Computed values

Ga6TeSe2S3, sheet, +1.6% uniaxial strain along a shortest lattice vector, other dimensions held / PET-OMat-S (machine-learned potential) / E(ε) − E(0): 1.698 meV per atom / uniaxial membrane stress (negative in compression): 1.064 N/m
Zn5S3Se2 [Cm], +3% uniaxial strain along [001], other dimensions held / PET-MAD-S 1.6 (machine-learned potential) / E(ε) − E(0): 7.047 meV per atom / uniaxial normal stress (compression negative): 3.600 GPa
CdHg3SeTe4Zn [No. 8], +2.4% biaxial strain in (010), no Poisson relaxation / AM05 / E(ε) − E(0): 11.36 meV per atom / mean in-plane stress σ∥ (positive = tensile): 2.202 GPa
copper indium aluminum oxide CuIn2Al3O8 [No. 8], (001)-plane biaxial strain: -1.6% / PBE / E(ε) − E(0): 4.531 meV per atom / mean in-plane stress σ∥ (positive = tensile): -3.876 GPa
zinc-blende indium nitride, +1% [111] uniaxial strain / GFN1-xTB (tight binding) / E(ε) − E(0): 0.496 meV per atom / uniaxial normal stress (compression negative): 0.931 GPa
intermetallic Ag6GaBi [No. 25], -2.25% biaxial strain in (001), no Poisson relaxation / PBEsol (remark: doubtful) / E(ε) − E(0): 12.38 meV per atom
MgO6Pb2Te [No. 225], (001)-plane biaxial strain: +0.5% / CHGNet 0.3.0 (machine-learned potential) / E(ε) − E(0): 0.335 meV per atom / mean in-plane stress σ∥ (positive = tensile): 0.763 GPa
tin platinum selenide Sn2PtSe6 [No. 164], +2.4% [11-20] uniaxial strain / LDA / E(ε) − E(0): 3.280 meV per atom / uniaxial normal stress (compression negative): 1.959 GPa
Al2B3GaN6 [No. 8], -0.75% [010] uniaxial strain / vdW-DF-C09 / E(ε) − E(0): 0.981 meV per atom / uniaxial normal stress (compression negative): -4.686 GPa
TiOCl [Pmmn], +3% biaxial strain in the (001) plane / r²SCAN+D3(BJ) (remark: doubtful) / E(ε) − E(0): 19.54 meV per atom / mean in-plane stress σ∥ (positive = tensile): 5.185 GPa
Ru4GeSi3 [R3], +3.6% biaxial strain in the (11-20) plane, other dimensions held / PBEsol / E(ε) − E(0): 49.33 meV per atom / mean in-plane stress σ∥ (positive = tensile): 15.16 GPa
bridgmanite (MgSiO3) [Pnma], +1.5% uniaxial strain along [100] / rigid-ion Morse (force field) / E(ε) − E(0): 2.135 meV per atom / uniaxial normal stress (compression negative): 5.168 GPa
tantalum vanadium niobium oxide TaVNb2O10 [No. 1], (010)-plane biaxial strain: -3% / PBE / E(ε) − E(0): 16.87 meV per atom / mean in-plane stress σ∥ (positive = tensile): -6.406 GPa
GeO8SiZr2 [No. 82], -1.2% [110] uniaxial strain / MACE-MPA-0+D3(BJ) (machine-learned potential) / E(ε) − E(0): 1.302 meV per atom / uniaxial normal stress (compression negative): -3.338 GPa
Ge2NbSi2TaTi2 [No. 25], (010)-plane biaxial strain: +1% / PBEsol (remark: doubtful: it includes the strain energy of another functional's geometry) / E(ε) − E(0): 6.136 meV per atom
intermetallic Fe4CoPt3 [No. 139], (001)-plane biaxial strain: +2.4% / PBE (remark: doubtful) / E(ε) − E(0): 9.666 meV per atom
Ag2Ni3Sn2 [C2/m], +0.75% uniaxial strain along [010] / PET-OMat-S (machine-learned potential) / E(ε) − E(0): 0.175 meV per atom / uniaxial normal stress (compression negative): 0.445 GPa
lead manganese iodide PbMnI4 [No. 166], (0001)-plane biaxial strain: -0.5% / PET-OMat-S+D3(BJ) (machine-learned potential) / E(ε) − E(0): 0.238 meV per atom / mean in-plane stress σ∥ (positive = tensile): -0.213 GPa
germanium selenide, 2D form, in-plane εxx = εyy = +1.5% / PET-OMat-S (machine-learned potential) / E(ε) − E(0): 2.778 meV per atom / mean in-plane stress (σxx + σyy)/2 (negative in compression): 0.664 N/m
AlB2GaN4 [No. 156], (0001)-plane biaxial strain: -1.5% / PET-MAD-S 1.6 (machine-learned potential) / E(ε) − E(0): 7.373 meV per atom / mean in-plane stress σ∥ (positive = tensile): -9.687 GPa
Li4Mn3Nb3O16Te2 [No. 8], -1.2% [010] uniaxial strain / PET-OMat-S (machine-learned potential) (remark: not the ground state) / E(ε) − E(0): 0.795 meV per atom / uniaxial normal stress (compression negative): -1.666 GPa
Ca6GeO2Sn [No. 123], (001)-plane biaxial strain: -1.2% / PBEsol / E(ε) − E(0): 2.649 meV per atom / mean in-plane stress σ∥ (positive = tensile): -1.738 GPa
InAl2BP4 [P3m1], +1.5% uniaxial strain along [0001] / optB88-vdW / E(ε) − E(0): 2.630 meV per atom / uniaxial normal stress (compression negative): 2.791 GPa
tantalum niobium nitride TaNb3N4 [No. 25], +4.5% biaxial strain in (001), no Poisson relaxation / PET-OMat-S (machine-learned potential) / E(ε) − E(0): 102.2 meV per atom / mean in-plane stress σ∥ (positive = tensile): 29.42 GPa